DFT results

Formula  Symmetry  Case  Functional  Result
HfTiSe$_4$  P2/m  -  r²SCAN+rVV10  geometric thickness of one layer (without vdW radii) 3.12 Å; monolayer strain on release from the crystal 0.0 %; stacking period per layer in the parent crystal 6.13 Å; d$_{min}$ (interlayer, atom to atom) 3.68 Å
Cu2CdGeSe3S  Cm  Mg on Cu's site, in the growth that favours it most  r²SCAN with HSE06 band edges  E$_{form}$ (E$_F$ at midgap) 0.56 eV